| Compound | Symmetry | System | Theory | Remark | Result |
|---|---|---|---|---|---|
| SrTiO3/SrSnO3 superlattice (perovskite structure, (001) orientation) | - | 1:1 cation-layer sequence, relaxed to zero stress, P1, apc ≤ bpc | DFT-LDA | not checked against measurements; functionals disagree on how polar it is; its symmetry isn't settled; omits the quantum motion that keeps real SrTiO3 non-polar | mean Ti polar displacement along the a axis 0.027 Å; avg. Ti polar shift ∥ b 0.010 Å; average polar displacement of Ti along c 0.000 Å |
| Zr5GaSn3 | P63/mcm | r2SCAN structure | HSE06 hybrid DFT | - | ρ₀λ product along a (constant mean free path approximation) 34.8 ×10⁻¹⁶ Ω m²; resistivity–mean free path product for transport along c, constant-λ approximation 13.1 ×10⁻¹⁶ Ω m²; ρλ product (constant mean free path, from the direction-averaged conductivity) 22.5 ×10⁻¹⁶ Ω m² |
| reaction Rh(C2H4)2Cp(g) + 15/2 HCHO(g) → Rh(s) + 2 C2H4(g) + 15/2 CO(g) + 5 CH4(g) | - | - | CCSD(T) with measured sublimation enthalpies | - | enthalpy of reaction at 298 K -5.27 eV |
| CH3C adsorbed on the Ru(10-11) surface | - | - | rev-vdW-DF2 | - | Bader charge on the adsorbate (net) -0.51 e; ΔΦ upon adsorption (1 adsorbate per 0.93 nm²) -0.36 eV; highest-frequency harmonic mode of the adsorbate 2973 cm^-1 |
| aqueous species MoO2(C2H2O4)(C2O4)(OH)⁻ | - | distorted octahedral, singlet, ligand bound by 3 carboxyl O, protonated at carboxyl O ×2; ligand, in any protonation state: oxalate | ωB97M-V/SMD//B3LYP-D4 with no outer waters | - | HOMO energy level (E_HOMO) -10.229 eV; LUMO level (possibly a diffuse orbital) -0.224 eV; continuum-model energy of solvation -269.4 kJ mol⁻¹; electric dipole moment with respect to the center of mass 13.96 D |
| 180-degree domain wall lying in (100) in ferroelectric Pca21 ZrO2 | - | with the tetragonal pattern kept and the polar layers shifted by half a cell | DFT (PBEsol) | not checked against measurements; the wall didn't survive in r2SCAN+rVV10 | domain wall energy per unit area 365.3 mJ/m²; barrier to translate the whole wall by one step with each O remaining in its original cation tetrahedron 6.9 mJ/m² |
| Si(100)-(2×1):H with one H per dimer atom | - | reaction Si-H* + BCl3 → Si-Cl* + BHCl2, 1.18 nm² surface unit cell, gas-phase pressure of 10 Pa | transition-state theory on rev-vdW-DF2//r2SCAN+rVV10 | this method missed its lab check on sticking probabilities | Arrhenius activation energy of the reaction from the adsorbed state at 250 °C 0.56 eV; log10 of the rate constant from the adsorbed state in s⁻¹ at 250 °C 6.2; base-10 logarithm of the reverse rate coefficient in s⁻¹ at 250 °C 6.4; log10 of the reactive uptake coefficient at 250 °C -7.7 |
| SiH2Cl on tetragonal MoSi2(112) with Si termination | - | - | rev-vdW-DF2 | some starts fell apart, so it may be short-lived | Bader charge on the adsorbate (net) -0.08 e; ΔΦ upon adsorption (1 adsorbate per 1.24 nm²) 0.17 eV; highest-frequency harmonic mode of the adsorbate 2147 cm^-1 |
| gas-phase dissociative ionization e⁻ + GaMe2(iBu) → GaMe(iBu) + CH3⁺ + 2 e⁻ | - | - | r2SCAN-D4//ωB97X-D3(BJ) | not checked against measurements | thermodynamic threshold energy at 0 K 13.12 eV |
| HF adsorbed on Ge(100)-(2×1) with one SH and one H per dimer, all SH on the same side of the row | - | molecular adsorbate, areal density 0.78 nm⁻² | HSE06-D3//r2SCAN+rVV10 | not checked against measurements | adsorption energy, defined as E(adsorbate/surface) − E(surface) − E(free adsorbate) -0.46 eV |
| rutile-phase TiO2 | - | (111) film at -3% biaxial strain, space group Cm, the ideal rutile cell's axes a ≤ b, single domain at 0 K and fixed strain | DFT-LDA | the same calculation in r2SCAN+rVV10 missed its lab check; functionals disagree on how polar it is; seems to include a switch that may be irreversible; the cell is polar, so this may be a frozen ferroelectric's response; r2SCAN+rVV10 missed a lab check of how strain shifts anatase's soft mode; undoped rutile TiO2 comes out much too soft | induced polarization along the film normal at E = 1 MV/cm (softer bias polarity) 32.23 μC cm⁻²; energy-storage density W at 1 MV/cm normal to the film in the softer sense 6.79 J/cm³ |
| cubic indium(III) arsenide | No. 216 | Tl on In's site at the intrinsic stacking fault on (111), net charge 0 e | r2SCAN (VASP) | - | relaxation volume far from the fault 3.3 Å3 |
| scandium-doped ZrO2, antipolar orthorhombic phase (Pbca), 6.25% of cation sites doped, 1.56% of oxygen sites vacant as compensation | - | Zr30Sc2O63 SQS supercell, one configuration, matched to the polar phase's (001) plane at +2% biaxial strain, own lowest-energy orientation | HSE06 on r2SCAN+rVV10 geometries | not checked against measurements | calculated E_gap (counting any defect levels) 5.0 eV |
| 3C-silicon carbide | No. 216 | B_C, 3C polytype, charge +1, spin 1, about C3v symmetry, nucleus: Si with 3 C at 1.89 Å and 1 B at 1.93 Å, 1.93 Å from the atom with the most spin | HSE06 hybrid DFT | the ground state is unsure; the isotropic part lacks core polarization | ²⁹Si isotropic hf coupling (Axx + Ayy + Azz)/3 19.7 MHz; ²⁹Si anisotropic hyperfine parameter b (with A∥ = a + 2b) 0.55 MHz |
| orthorhombic titanium disilicide | No. 70 | Cr_Ti, a < b < c | r2SCAN + defect scattering theory | not checked against measurements | isotropic average of the dilute-limit defect resistivity per at.% 9.23 μΩ cm per at.%; dilute-limit defect resistivity per at.% for current along a 8.96 μΩ cm per at.%; b-axis residual resistivity per atomic percent in the dilute limit 9.08 μΩ cm per at.%; out-of-plane (c-axis) residual resistivity per at.%, dilute limit 9.64 μΩ cm per at.% |
| amorphous HfO2 with 6.7 OH per nm² | - | reaction O-H* + Hf(NMe2)4 → O-Hf(NMe2)3* + HNMe2 (Hf(NMe2)4 = tetrakis(dimethylamido)hafnium) at a full inhibitor layer of acetylacetone (enol) (bound by Hacac + OH* → C5H7O2* + H2O; 3.3 per nm²), 1.19 nm² cell | HSE06-D3(BJ)//r2SCAN+rVV10 | not checked against measurements; a surface atom is drawn up, over an unknown barrier; from a constrained structure, not a true saddle; one patch of a glass that a learned potential made; the top may be a constrained point on the way into the layer; the true top may be higher | transition-state energy relative to the separated reactants 1.49 eV; ΔE‡ (from the adsorbed state) 2.30 eV; TS energy on the inhibited surface relative to that on the uninhibited surface, each at its best site 3.54 eV |